Computed values

formula; space group; system; functional; remark; result
CaPb2SnTeS3; Pm; -; r²SCAN; -; formation energy -0.96 eV/atom
MnTa2F12; P-1; sheet, 1 layer; HSE; -; largest spin moment on one atom 4.457 μB
Cr3HfTi2N6; P3m1; substitutional nickel on the chromium site (Ni_Cr) (site 1 of 3), 1 in 12; PET-OMat-S (machine-learned potential); -; substitution energy 1.78 eV
La3Pt2NiIn3; P31m; neutral native nickel interstitial (Ni_i), 27-atom cell, from the pure elements; HSE; doubtful: it includes the strain energy of another functional's geometry; formation energy 1.15 eV
Hf3Zr3RhSb2; P31m; Sc substituting for Hf, 1 in 9; r²SCAN; -; density of states within about 0.4 eV of the Fermi level 0.716 states/eV per atom
Ti2NbRu3; -; (110) thin film, about 9 Å thick ({110} on the underlying cubic axes), with Co for the outermost Ru; HISS; -; work function 4.45 eV
Y2Pt2Sn; P4/mbm; substitutional nickel on the platinum site (Ni_Pt), 1 in 12; GGA-PBEsol; -; "lattice constant a 7.597 Å; lattice constant c 3.677 Å; mean distance from the doped site to its 9 nearest neighbours 2.860 Å; change in volume per atom -0.764 %"
NdAl2Ge2; P-3m1; (11-20) surface, 4.2 Å film; GGA-PBEsol; -; "spin polarisation near the Fermi level 77.29 %; largest spin moment on one atom 3.401 μB"
Mg3Cd2HgTe6; Cm; -; GGA-PBEsol; -; computed band gap 0.96 eV
YPd4Sb2; P4_2/mnm; -; GGA-PBEsol; -; density of states within about 0.4 eV of the Fermi level 0.500 states/eV per atom
Sc2InN3(010) surface; Pmmn; 6.8 Å film; GGA-PBEsol; -; surface energy 1.15 J/m2
In5Al3As8; Cm; neutral In vacancy (site 2 of 5), 32-atom cell, from the pure elements; r²SCAN; doubtful; formation energy 3.71 eV